Simulation summary

Task: estimate the B3LYP-D4/C-PCM result for the first transition state in the aqueous cleavage of the Si-O bond of SiF3-OAs(OH)2 (a cluster model of arsenic-doped oxide) by OH⁻ (3 further explicit waters, etchant at 1 mol/L, associative path; at this point: Si-O forms and H transfer).
Answer: Si–O distance to the leaving group 1.583 angstrom, magnitude of the imaginary wavenumber 98 cm-1, length of the forming Si–O bond 2.579 angstrom and angle between the forming bond and the leaving-group bond 82 °

Q: What does CCSD(T)//ωB97X-D3(BJ) give for the gas-phase dissociative ionization e⁻ + SiHMeCl2 → SiHMeCl + Cl⁺ + 2 e⁻ (remark: not checked against measurements)?
A: The 0 K thermochemical limit for the reaction is 17.73 eV.

Task: estimate the HISS result for the O-site N dopant in a-InGaZnO4 (O site with Ga, Zn and In neighbors at 1.84, 1.96 and 2.19 Å in the pristine host, Fermi level at the CBM, relative to ½N2 and ½O2) (remark: a learned potential made the glass; not checked against measurements, and a related check on crystals missed; a single hole may be bound too weakly; one site in one model).
Answer: defect formation energy E^f[X^q] for q = 0 4.54 eV

Q: What does LAK give for MoCoB (Pnma) (r2SCAN-relaxed structure, b < a < c)?
A: The areal ballistic conductance for transport normal to the (001) plane is 0.186 ×10¹⁵ S/m², the areal ballistic conductance for transport normal to the (100) plane is 0.180 ×10¹⁵ S/m², the areal ballistic conductance for transport normal to the (010) plane is 0.248 ×10¹⁵ S/m², the areal ballistic conductance for transport normal to the (110) plane is 0.232 ×10¹⁵ S/m², the areal ballistic conductance for transport normal to the (101) plane is 0.187 ×10¹⁵ S/m² and the areal ballistic conductance for transport normal to the (011) plane is 0.245 ×10¹⁵ S/m².